Calculated properties

bcc Mo(110) / Ca-terminated CrB-type CaSi(010) junction, bottom-up sequence, lattice matching 15:6 (surface cells), largest strain 0.5%, in-plane rotation of close-packed rows 19° per successive crystal by DFT-r2SCAN (remark: an idealized interface; a lower structure may exist) → interlayer spacing (between the lower Mo and the upper CaSi) 2.73 Å, shortest Mo-Si distance (between the lower Mo and the upper CaSi) 2.44 Å, shortest Mo-Ca distance (between the lower Mo and the upper CaSi) 2.92 Å